DFT-r2SCAN run on Gd7HfV7SiO32 (20-1) surface (space group Cm) finished: surface energy γ = 0.68 J/m^2
r²SCAN+rVV10 run on InGa2Te3 (space group C2/m) finished: average volume per atom = 32.4 Å3/atom
DFT-r2SCAN run on W3Si4 (space group I4/mmm) finished: crystal density = 11.46 g/cm3, decomposition energy ΔE_d (compound minus competing phases) = -3 meV/atom, cohesive energy = 6.35 eV/atom, N(E_F) = 0.15 per eV per atom
HSE06, of the electrons alone, at long wavelengths run on GdLuGaAlO6 (space group P2_1) finished: refractive index anisotropy (Δn) = 0.028, optical refractive index = 1.980
DFT-r2SCAN run on ScMg7 (space group Fm-3m), no spin finished: average volume per atom = 23.1 Å3/atom
DFT-r2SCAN run on Li5Pd3H5 (space group P4/mmm) finished: crystal density = 4.61 g/cm3, decomposition energy ΔE_d (compound minus competing phases) = 12 meV/atom, cohesive energy = 2.89 eV/atom, N(E_F) = 0.10 per eV per atom
DFT-r2SCAN run on YScMg14 (space group Amm2) finished: E_form = -0.03 eV/atom
the study of a defect (r²SCAN+rVV10, against HSE06's band edges) run on lead monoselenide (space group Cmcm), H in an interstitial position finished: defect formation energy at mid-gap under the most favorable growth conditions = 1.43 eV